- ZrNi2Si2 in #139: hybrid DFT (HSE06) (remark: doubtful: it includes the strain energy of another functional's geometry) heat of formation -0.88 eV per atom
- WRu in #146: vdW-DF3-opt2 average DOS within approximately ±0.2 eV of the Fermi level 0.936 states/eV per atom
- Ca4N2BrI in R-3m: hybrid DFT (HSE06) heat of formation -1.38 eV per atom
- SrCaCdAsP in #36: vdW-DF-cx (remark: doubtful) CBM effective mass 0.35 m_e